DFT results

When an O atom (bonded to 1 In, 1 Ga and 2 Zn; 3.36 Å from the defect) at interstitial H (charge -1; as a hydroxyl; nearest metals Zn at 2.2 Å, Zn at 2.3 Å, Ga at 2.4 Å, In at 2.7 Å and In at 3.0 Å) in amorphous InGaZnO4 is calculated with DFT-r2SCAN (remark: such values missed their lab check; a learned potential made the glass; it may ionize in a larger cell; metals trap two of the electrons, and in HSE06 such forms are almost never as stable as charge +1; includes a lasting rearrangement of the glass; the sign means little, as η is near 1), the quadrupole coupling C_Q of ¹⁷O is 2.31 MHz and the field-gradient asymmetry η is 0.97.